Formula; Space group; Theory; Remark; net magnetic moment μ [μ_B/atom]
NdRe2B2; Fddd; r²SCAN; 4f moments left out; 0.00
barium scandium protactinium oxide (Ba2ScPaO6); R-3; r2SCAN+rVV10; -; 0.00
WMo4Te4Se6; Cm; r²SCAN; -; 0.00
WOBr2Cl2; C2/m; r2SCAN+D4; -; 0.00
AcAu5In intermetallic; I-4m2; r²SCAN; -; 0.00
thorium manganese arsenide (ThMn4As4); P2/m; r²SCAN; -; 0.00
ZrGaAl2; I4/mmm; PBEsol; -; 0.00
sodium lanthanum titanium oxide (NaLaTi2O6); R32; r²SCAN; -; 0.00